DFT results

r2SCAN+rVV10 run on W-site Pd in free-standing 2H-WSe2 single layer (remark: not checked against measurements) finished: formation energy in the neutral charge state with chemical potentials from fcc Pd and bcc W = 3.63 eV
HSE06 run on C_S/V_S complex (vacancy on the opposite side of the layer) in free-standing monolayer 2H-MoS2 (remark: a lower bound, as the guest's own compounds aren't counted; not checked against measurements) finished: formation energy for q = 0, Mo-rich, with μ_C set by graphite = 2.65 eV, formation energy for q = 0, S-rich, with μ_C set by graphite = 5.57 eV
r2SCAN+rVV10 run on vanadium on W's site in free-standing monolayer WS2 (2H) under 2% biaxial compression (remark: not checked against measurements) finished: neutral-defect formation energy versus bcc V and bcc W = -0.04 eV
r2SCAN+rVV10 run on Cl_ad on free-standing ML h-BN (remark: not checked against measurements) finished: formation enthalpy of the neutral defect with respect to Cl2(g) = 0.66 eV
HSE06 run on Se-site Ge in free-standing 2H-MoSe2 single layer (remark: a lower bound, as the guest's own compounds aren't counted; not checked against measurements) finished: ΔEf, neutral charge state, Mo-rich, Ge supplied by diamond-cubic Ge = 1.85 eV, ΔEf, neutral charge state, Se-rich, Ge supplied by diamond-cubic Ge = 3.00 eV
HSE06 run on Te-site Hf in free-standing 2H-MoTe2 single layer (remark: a lower bound, as the guest's own compounds aren't counted; not checked against measurements) finished: neutral defect formation energy under Mo-rich conditions, with μ_Hf referenced to hcp Hf = 1.52 eV, neutral defect formation energy under Te-rich conditions, with μ_Hf referenced to hcp Hf = 2.02 eV